Task: estimate the r2SCAN+U result for NiF₃ [No. 14].
Answer: volume 11.0 Å³ per atom

Q: What does DFT-PBE give for SrSnTe₂ [No. 19]?
A: The computed band gap is 0.87 eV.

Q: What does PBEsol+DMFT at 600 K give for A-site-ordered perovskite NaCu₃V₄O₁₂ (double counting: following, kelvin: 600)?
A: The magnetic ions' share of the states at the poorer edge of the gap by DMFT, taken as 0 if there is no gap or a wide band sets it is 0.0 %.

Q: What does DFT-r2SCAN give for LiAlTe₂ [No. 122]?
A: The volume is 30.2 Å³ per atom.

Q: What does DFT-r2SCAN give for ReOs₂ [No. 62]?
A: The energy of formation is -0.09 eV per atom.

Q: What does DFT-r2SCAN give for ScMgRhPb [No. 216]?
A: The computed band gap is 0.22 eV.

Q: What does DFT-r2SCAN give for MnU₂N₃ [No. 71]?
A: The net moment is 0.26 μB per atom.

Task: estimate the r2SCAN+U+rVV10 result for RbVWCl6 [Cm].
Answer: volume 28.9 Å³ per atom

Q: What does an optimally tuned hybrid (PBE-based) give for Li₃Al₂(PO₄)₃ [No. 5]?
A: The computed excess of the least direct gap over the band gap, by the optimally tuned hybrid is 0.09 eV, the tuned share of exact exchange at short range is 41.1 % and the spread of the Wannier function that it's tuned on is 3.10 Å².

Task: estimate the r2SCAN+U result for NaCa₂Fe₂O₅ [No. 2].
Answer: net moment 0.10 μB per atom

Task: estimate the r2SCAN+rVV10 result for KAg(NO₃)₂ [No. 148].
Answer: net moment 0.00 μB per atom

Q: What does DFT-r2SCAN give for Mn₇Ge₃ [No. 139]?
A: The volume is 14.0 Å³ per atom.